Simulation summary

CN* dissociation to C* and N* on CoSi2(111) terminated by Si / rev-vdW-DF2 (remark: a much lower path may exist) / C-N bond length in the transition state (breaking bond): 2.15 Å / ν_imag of the transition state (magnitude, slab frozen): 251 cm^-1 / net atomic Bader charges summed over the adsorbate in the transition state: -3.19 e / zero-point energy correction to the forward activation energy: -0.05 eV
splitting of adsorbed CN into carbon and nitrogen adatoms on the (0001) surface of ruthenium precovered with 3.9 CN per square nanometer, supercell area of 1.02 nm² / rev-vdW-DF2 / C-N bond length in the transition state (breaking bond): 1.83 Å / ν_imag of the transition state (magnitude, slab frozen): 446 cm^-1 / net atomic Bader charges summed over the adsorbate in the transition state: -1.11 e / zero-point energy correction to the forward activation energy: -0.07 eV
surface reaction CHNH(ad) → CH(ad) + NH(ad) on Si-terminated TiSi2(021) (C49 phase, axis order a < c < b) / rev-vdW-DF2 / C-N bond length in the transition state (breaking bond): 2.02 Å / ν_imag of the transition state (magnitude, slab frozen): 355 cm^-1 / net atomic Bader charges summed over the adsorbate in the transition state: -2.08 e / zero-point energy correction to the forward activation energy: -0.11 eV
the reaction CNH2* → NH2* + C* on Si-terminated tetragonal MoSi2(112) / rev-vdW-DF2 / C-N bond length in the transition state (breaking bond): 1.98 Å / ν_imag of the transition state (magnitude, slab frozen): 399 cm^-1 / net atomic Bader charges summed over the adsorbate in the transition state: -2.05 e / zero-point energy correction to the forward activation energy: -0.05 eV